First-principles data

crystal, symmetry, system, theory, ΔE_c relative to GaAs (HSE06) [eV], HSE06 VBO for holes coming from GaAs [eV], lowest carrier injection barrier from GaAs calculated with the HSE06 hybrid functional [eV]
SnNa2Cl6, #148, "(01-15) facet, against: GaAs", "band alignment (HSE06, as a correction to r2SCAN+rVV10)", -0.18, 3.21, -0.18